DFT results

a-Ga-Zn-O (cation ratio Ga:Zn = 2:1), O atom (bonded to 3 Ga; 3.67 Å from the defect) at an O vacancy (charge +2; the missing O was bonded to 3 Ga; nearest metals Ga at 2.2 Å, Ga at 2.2 Å, Ga at 2.8 Å, Ga at 3.3 Å and Zn at 3.4 Å) by DFT-r2SCAN (remark: such values missed their lab check; a learned potential made the glass; includes a lasting rearrangement of the glass) -> C_Q(¹⁷O) 4.71 MHz, quadrupolar asymmetry parameter η_Q 0.32
amorphous InGaZnO4 (cooled at 3 K/ps), O atom (bonded to 3 In at 2.04 to 2.59 Å), defect-free, quenched sample 1 by HSE06 on r2SCAN geometries (remark: such values missed their lab check; a learned potential made the glass) -> C_Q(¹⁷O) 5.56 MHz
a-InGaZnO (In:Ga:Zn = 10:1:1), O atom (bonded to 3 In and 1 Zn; 3.73 Å from the defect) at interstitial H (charge +1; as a hydroxyl; nearest metals Zn at 2.2 Å, In at 2.5 Å, In at 2.6 Å, In at 2.7 Å and In at 2.9 Å) by LAK on r2SCAN geometries (remark: such values missed their lab check; a learned potential made the glass; the sign means little, as η is near 1) -> C_Q(¹⁷O) -1.29 MHz
amorphous-phase Ga2O3, O atom (bonded to 3 Ga; 3.85 Å from the defect) at an O vacancy (charge +2; the missing O was bonded to 4 Ga; nearest metals Ga at 1.9 Å, Ga at 2.1 Å, Ga at 2.4 Å, Ga at 2.6 Å and Ga at 3.1 Å) by HSE06 on r2SCAN geometries (remark: such values missed their lab check; a learned potential made the glass) -> C_Q(¹⁷O) 7.07 MHz
a-InGaZnO (In:Ga:Zn = 3:1:2), O atom (bonded to 1 In and 2 Zn; 3.49 Å from the defect) at an O vacancy holding one H (charge +1; as H on metal; the missing O was bonded to 3 In and 1 Ga; nearest metals In at 2.0 Å, In at 2.2 Å, In at 2.3 Å, Ga at 2.8 Å and Zn at 3.2 Å) by DFT-r2SCAN (remark: such values missed their lab check; a learned potential made the glass) -> C_Q(¹⁷O) 4.30 MHz, quadrupolar asymmetry parameter η_Q 0.56
a-InGaZnO (In:Ga:Zn = 1:1:4), O atom (bonded to 1 In and 2 Zn; 3.59 Å from the defect) at interstitial H (charge +1; as a hydroxyl; nearest metals Ga at 2.4 Å, Zn at 2.6 Å, In at 2.6 Å, Ga at 3.1 Å and Ga at 3.5 Å) by DFT-r2SCAN (remark: such values missed their lab check; a learned potential made the glass) -> C_Q(¹⁷O) 4.48 MHz, quadrupolar asymmetry parameter η_Q 0.83
a-Ga-Zn-O (cation ratio Ga:Zn = 1:2), O atom (bonded to 2 Ga and 1 Zn at 1.86 to 2.00 Å), defect-free, quenched sample 1 by r2SCAN with semicore states (remark: such values missed their lab check; a learned potential made the glass) -> C_Q(¹⁷O) 5.02 MHz
a-InGaZnO (In:Ga:Zn = 5:1:6), O atom (bonded to 2 In and 1 Zn; 3.11 Å from the defect) at an O vacancy (charge +2; the missing O was bonded to 4 In; nearest metals In at 1.7 Å, In at 2.1 Å, In at 2.3 Å, In at 2.5 Å and Zn at 3.2 Å) by DFT-r2SCAN (remark: such values missed their lab check; a learned potential made the glass; includes a lasting rearrangement of the glass) -> C_Q(¹⁷O) 2.93 MHz, quadrupolar asymmetry parameter η_Q 0.60
amorphous In-Ga-Zn oxide (In:Ga:Zn = 3:2:1), O atom (bonded to 1 In, 1 Ga and 1 Zn; 3.29 Å from the defect) at interstitial H (charge +1; as a hydroxyl; nearest metals Ga at 2.4 Å, Zn at 2.5 Å, Ga at 3.1 Å, In at 3.2 Å and Zn at 3.7 Å) by DFT-r2SCAN (remark: such values missed their lab check; a learned potential made the glass) -> C_Q(¹⁷O) 5.21 MHz, quadrupolar asymmetry parameter η_Q 0.58
a-In-Zn-O (cation ratio In:Zn = 2:1), O atom (bonded to 2 In and 2 Zn at 1.98 to 2.19 Å), defect-free, quenched sample 2 by LAK on r2SCAN geometries (remark: such values missed their lab check; a learned potential made the glass) -> C_Q(¹⁷O) 2.00 MHz
amorphous Ga-Zn oxide (Ga:Zn = 5:1), O atom (bonded to 2 Ga and 2 Zn at 1.90 to 2.12 Å), defect-free, quenched sample 1 by HSE06 on r2SCAN geometries (remark: such values missed their lab check; a learned potential made the glass) -> C_Q(¹⁷O) 2.54 MHz
a-InGaZnO (In:Ga:Zn = 3:1:1), O atom (bonded to 3 In and 1 Zn; 2.79 Å from the defect) at an O vacancy (charge 0; the missing O was bonded to 3 In and 1 Ga; nearest metals Ga at 1.6 Å, In at 1.8 Å, In at 2.4 Å, In at 2.7 Å and In at 3.4 Å) by LAK on r2SCAN geometries (remark: such values missed their lab check; a learned potential made the glass) -> C_Q(¹⁷O) -3.64 MHz
amorphous In-Ga oxide (In:Ga = 1:2), O atom (bonded to 1 In and 2 Ga at 1.85 to 2.16 Å), defect-free, quenched sample 1 by LAK on r2SCAN geometries (remark: such values missed their lab check; a learned potential made the glass) -> C_Q(¹⁷O) 5.57 MHz
a-InGaZnO (In:Ga:Zn = 4:2:3), O atom (bonded to 2 In and 2 Zn; to 3 In and 1 Zn without the defect; 1.95 Å from the defect) at an O vacancy (charge +2; the missing O was bonded to 2 In and 1 Zn; nearest metals Zn at 2.0 Å, In at 2.4 Å, In at 2.6 Å, In at 3.1 Å and Zn at 3.1 Å) by HSE06 on r2SCAN geometries (remark: such values missed their lab check; a learned potential made the glass) -> C_Q(¹⁷O) 2.20 MHz
a-InGaZnO (In:Ga:Zn = 2:1:1), O atom (bonded to 2 In, 1 Ga and 1 Zn at 1.87 to 2.63 Å), defect-free, quenched sample 4 by r2SCAN with semicore states (remark: such values missed their lab check; a learned potential made the glass; the sign means little, as η is near 1) -> C_Q(¹⁷O) 3.87 MHz
a-In-Zn-O (cation ratio In:Zn = 1:3), O atom (bonded to 1 In and 3 Zn; 2.64 Å from the defect) at interstitial H (charge -1; as a hydroxyl; nearest metals Zn at 2.2 Å, Zn at 2.3 Å, In at 2.5 Å, In at 2.6 Å and In at 2.6 Å) by DFT-r2SCAN (remark: such values missed their lab check; a learned potential made the glass; it may ionize in a larger cell; metals trap two of the electrons, and in HSE06 such forms are almost never as stable as charge +1; includes a lasting rearrangement of the glass) -> C_Q(¹⁷O) -1.26 MHz, quadrupolar asymmetry parameter η_Q 0.70
amorphous In-Ga-Zn oxide (In:Ga:Zn = 2:2:1), O atom (bonded to 1 In, 2 Ga and 1 Zn; 2.87 Å from the defect) at interstitial H (charge -1; as a hydroxyl; nearest metals Zn at 2.3 Å, Zn at 2.4 Å, Ga at 2.7 Å, Zn at 2.7 Å and Ga at 2.7 Å) by HSE06 on r2SCAN geometries (remark: such values missed their lab check; a learned potential made the glass; the structure isn't a minimum in HSE06; metals trap two of the electrons, and in HSE06 such forms are almost never as stable as charge +1) -> C_Q(¹⁷O) 4.54 MHz
a-InGaZnO (In:Ga:Zn = 5:1:3), O atom (bonded to 2 In and 2 Zn; 3.35 Å from the defect) at an O vacancy holding one H (charge +1; as H on metal; the missing O was bonded to 2 In and 1 Zn; nearest metals In at 2.1 Å, In at 2.1 Å, Zn at 2.2 Å, In at 3.2 Å and Zn at 3.2 Å) by LAK on r2SCAN geometries (remark: such values missed their lab check; a learned potential made the glass) -> C_Q(¹⁷O) 2.13 MHz
a-InGaZnO (In:Ga:Zn = 4:1:1), O atom (neighbours In at 2.10 Å (which has 5 O), Zn at 2.15 Å (4 O), In at 2.15 Å (5 O), In at 2.19 Å (6 O); 2.65 Å from the defect) at an O vacancy holding one H (charge +1; as H on metal; the missing O was bonded to 3 In and 1 Ga; nearest metals In at 2.2 Å, In at 2.3 Å, Zn at 2.8 Å, In at 2.8 Å and Ga at 3.3 Å) by DFT-r2SCAN (remark: such values missed their lab check; a learned potential made the glass) -> C_Q(¹⁷O) -2.59 MHz, quadrupolar asymmetry parameter η_Q 0.48
a-In-Zn-O (cation ratio In:Zn = 1:1), O atom (bonded to 3 In and 1 Zn; 3.42 Å from the defect) at an O vacancy (charge +2; the missing O was bonded to 4 In; nearest metals In at 2.1 Å, In at 2.3 Å, In at 2.3 Å, In at 2.6 Å and Zn at 3.0 Å) by HSE06 on r2SCAN geometries (remark: such values missed their lab check; a learned potential made the glass) -> C_Q(¹⁷O) -2.33 MHz
amorphous In-Ga oxide (In:Ga = 1:1), O atom (bonded to 3 In and 1 Ga; 3.48 Å from the defect) at an O vacancy (charge 0; the missing O was bonded to 1 In and 2 Ga; nearest metals Ga at 1.5 Å, Ga at 1.6 Å, In at 2.3 Å, In at 3.5 Å and Ga at 3.6 Å) by LAK on r2SCAN geometries (remark: such values missed their lab check; a learned potential made the glass; includes a lasting rearrangement of the glass) -> C_Q(¹⁷O) -2.06 MHz
a-InGaZnO (In:Ga:Zn = 1:4:1), O atom (bonded to 2 In and 2 Ga; 2.46 Å from the defect) at an O vacancy holding two H (charge +2; as one H on metal and a hydroxyl; the missing O was bonded to 1 In and 2 Ga; nearest metals Ga at 1.6 Å, Ga at 2.0 Å, In at 2.6 Å, Ga at 3.2 Å and Ga at 3.3 Å) by HSE06 on r2SCAN geometries (remark: such values missed their lab check; a learned potential made the glass; the sign means little, as η is near 1) -> C_Q(¹⁷O) -1.80 MHz
a-In-Zn-O (cation ratio In:Zn = 1:5), O atom (bonded to 1 In and 3 Zn; 3.20 Å from the defect) at interstitial H (charge -1; as H on metal; nearest metals Zn at 1.6 Å, Zn at 1.7 Å, Zn at 2.4 Å, Zn at 2.6 Å and Zn at 3.1 Å) by DFT-r2SCAN (remark: such values missed their lab check; a learned potential made the glass; usually not the lowest form at this charge) -> C_Q(¹⁷O) -2.32 MHz, quadrupolar asymmetry parameter η_Q 0.45
a-In-Ga-O (cation ratio In:Ga = 1:5), O atom (bonded to 1 In and 2 Ga at 1.92 to 2.09 Å), defect-free, quenched sample 1 by DFT-r2SCAN (remark: such values missed their lab check; a learned potential made the glass) -> C_Q(¹⁷O) 5.03 MHz, quadrupolar asymmetry parameter η_Q 0.69
a-In-Ga-O (cation ratio In:Ga = 3:1), O atom (bonded to 2 In and 1 Ga at 1.81 to 2.09 Å), defect-free, quenched sample 1 by DFT-r2SCAN (remark: such values missed their lab check; a learned potential made the glass) -> C_Q(¹⁷O) 5.65 MHz, quadrupolar asymmetry parameter η_Q 0.30
a-InGaZnO (In:Ga:Zn = 1:3:2), O atom (bonded to 2 In and 1 Ga at 1.83 to 2.20 Å), defect-free, quenched sample 7 by LAK on r2SCAN geometries (remark: such values missed their lab check; a learned potential made the glass) -> C_Q(¹⁷O) 4.20 MHz
a-InGaZnO (In:Ga:Zn = 2:1:2), O atom (of a hydroxyl; neighbours In at 2.16 Å (which has 6 O), In at 2.31 Å (6 O); H at 0.969 Å; 0.97 Å from the defect) at interstitial H (charge +1; as a hydroxyl; nearest metals In at 2.6 Å, In at 2.7 Å, Zn at 2.7 Å, Zn at 2.8 Å and Zn at 3.0 Å) by LAK on r2SCAN geometries (remark: such values missed their lab check; a learned potential made the glass) -> C_Q(¹⁷O) -6.98 MHz, quadrupolar asymmetry parameter η_Q 0.16
amorphous-phase In2O3, O atom (bonded to 3 In; 2.37 Å from the defect) at an O vacancy holding two H (charge 0; as two H on metals; the missing O was bonded to 4 In; nearest metals In at 2.0 Å, In at 2.1 Å, In at 2.9 Å, In at 3.2 Å and In at 3.6 Å) by LAK on r2SCAN geometries (remark: such values missed their lab check; a learned potential made the glass; the structure isn't a minimum in HSE06) -> C_Q(¹⁷O) 3.70 MHz
a-InGaZnO (In:Ga:Zn = 2:3:1), O atom (bonded to 2 In and 1 Ga at 1.81 to 2.16 Å), defect-free, quenched sample 2 by LAK on r2SCAN geometries (remark: such values missed their lab check; a learned potential made the glass) -> C_Q(¹⁷O) 3.80 MHz
amorphous Ga-Zn oxide (Ga:Zn = 1:1), O atom (bonded to 2 Ga and 2 Zn at 1.87 to 2.12 Å), defect-free, quenched sample 1 by r2SCAN with semicore states (remark: such values missed their lab check; a learned potential made the glass) -> C_Q(¹⁷O) -3.49 MHz